Simulation summary

The (001) facet of orthorhombic CaBi$_2$ in Cmcm (slab thickness = 11.3 Å) was studied in r2SCAN, where its surface energy σ equals 0.57 J/m^2.
The (110) facet of tetragonal RuNiAl$_3$ in I4mm (slab thickness = 4.3 Å) was studied in PBEsol, where its surface energy σ equals 1.85 J/m^2.
The (11-20) facet of 2H-CuGaO$_2$ in P6$_3$/mmc (slab thickness = 7.4 Å) was studied in MACE-MPA-0 (machine-learned potential), where its surface energy σ equals 0.91 J/m^2.
The (10-10) facet of AlN (slab thickness = 10.8 Å) was studied in PBE+D3(BJ) (remark: doubtful: it includes the strain energy of another functional's geometry), where its surface energy σ equals 2.73 J/m^2.
The (001) facet of monoclinic ZrTiO$_4$ in P2$_1$ (slab thickness = 10.3 Å) was studied in PBEsol (remark: doubtful: it includes the strain energy of another functional's geometry), where its surface energy σ equals 2.28 J/m^2.
The (110) facet of cubic VNiSi in F-43m (slab thickness = 7.8 Å) was studied in r2SCAN (remark: doubtful: it includes the strain energy of another functional's geometry), where its surface energy σ equals 2.11 J/m^2.
The (11-20) facet of rhombohedral Li$_2$TaSbO$_6$ in R-3 (slab thickness = 7.8 Å) was studied in PBE, where its surface energy σ equals 1.32 J/m^2.
The (110) facet of tetragonal Ti$_3$Pd$_5$ in P4/mmm (slab thickness = 9.3 Å) was studied in MEAM (force field), where its surface energy σ equals 1.99 J/m^2.
Within rev-vdW-DF2, the (001) facet of MnP-type PdGe in Pnma (slab thickness = 6.3 Å) (remark: doubtful: it includes the strain energy of another functional's geometry) is found to have a surface energy σ of 1.38 J/m^2.
Within PBE, the (110) surface of tetragonal SiS2 in I-42d (7.6 Å film) (remark: doubtful: it includes the strain energy of another functional's geometry) is found to have a surface energy σ of 0.57 J/m^2.
The (11-20) facet of rhombohedral YAlO$_3$ in R-3c (slab thickness = 7.9 Å) was studied in SevenNet-l3i5 (machine-learned potential), where its surface energy σ equals 1.20 J/m^2.
Within LDA (VWN), the (0001) facet of rhombohedral Sb (slab thickness = 7.4 Å) (remark: doubtful: it includes the strain energy of another functional's geometry) is found to have a surface energy σ of 0.35 J/m^2.